Simulation summary

MnPtFe₄ [Cmmm] by PET-OMat-S (machine-learned potential) => volume 12.9 Å3/atom